First-principles data

Formula	Space group	Case	Theory	Remark	Result
ordered Hg<sub>0.5</sub>Cd<sub>0.5</sub>Te<sub>0.5</sub>S<sub>0.5</sub>	R3m, No. 160	electron carriers	r2SCAN + spin-orbit coupling	The undoped crystal's own electrons and holes change the coefficient by 10 μV/K or more up to 10¹⁹ per cm³ at 300 K, up to 10¹⁹ at 600 K and up to 10¹⁹ at 900 K, and the second set's often at heavier doping and lower temperature too. Those values hang on the gap, and on giving electrons and holes the same relaxation time. r2SCAN can close a real gap. HSE06 gives these bands a gap of 0.04 eV	highest power factor over relaxation time (with a coefficient of at least 100 microvolt per K, 300 K) 1.8 ×10¹⁰ W/(m K² s)
Y<sub>2</sub>Se<sub>2</sub>S	Cmcm, No. 63	electron carriers	r2SCAN + spin-orbit coupling	The undoped crystal's own electrons and holes change the coefficient by 10 μV/K or more up to 10¹⁸ per cm³ at 900 K, and the second set's often at heavier doping and lower temperature too. Those values hang on the gap, and on giving electrons and holes the same relaxation time. r2SCAN usually makes a gap too narrow. HSE06 gives these bands a gap of 1.27 eV	highest power factor over relaxation time (300 K) 3.2 ×10¹⁰ W/(m K² s); highest power factor over relaxation time (600 K) 9.1 ×10¹⁰ W/(m K² s); highest power factor over relaxation time (900 K) 17 ×10¹⁰ W/(m K² s)
β-gallium selenide	P6<sub>3</sub>/mmc, No. 194	electron carriers	HSE06 + spin-orbit coupling	-	highest power factor over relaxation time (300 K) 28 ×10¹⁰ W/(m K² s); highest power factor over relaxation time (600 K) 66 ×10¹⁰ W/(m K² s); highest power factor over relaxation time (900 K) 110 ×10¹⁰ W/(m K² s)
barium silver bismuth selenide (BaAgBiSe<sub>3</sub>)	P2<sub>1</sub>/m, No. 11	p-type conduction	r2SCAN + spin-orbit coupling	The undoped crystal's own electrons and holes change the coefficient by 10 μV/K or more up to 10¹⁸ per cm³ at 600 K and up to 10¹⁹ at 900 K, and the second set's often at heavier doping and lower temperature too. Those values, of which some even have their sign reversed, hang on the gap, and on giving electrons and holes the same relaxation time. r2SCAN usually makes a gap too narrow. HSE06 gives these bands a gap of 1.00 eV	highest power factor over relaxation time (300 K) 8.9 ×10¹⁰ W/(m K² s); highest power factor over relaxation time (600 K) 12 ×10¹⁰ W/(m K² s); highest power factor over relaxation time (900 K) 14 ×10¹⁰ W/(m K² s)